According to r²SCAN+rVV10 on r²SCAN geometries, brittle cleavage along a (101̄0) sheet of Cr solutes occupying Ta lattice sites in TaN in P6̄m2 (WC-type structure, 2.95 Cr per nm² or 1 per 4 primitive cells of the plane, neutral cell, cut between atomic planes 1.70 Å apart, with N outermost on one side and Ta on the other) (remark: not checked against measurements; r2SCAN probably overstates the clean faces' magnetism) has a change in work of separation per Cr solute atom vs. the undoped crystal, without surface relaxation of -2.30 eV, a peak cohesive stress in unrelaxed cleavage, approximated by the stress at r2SCAN's peak-stress opening of 52.8 GPa and a relative change in peak traction compared with the pure crystal, estimated at the r2SCAN peak opening of -18.7 %.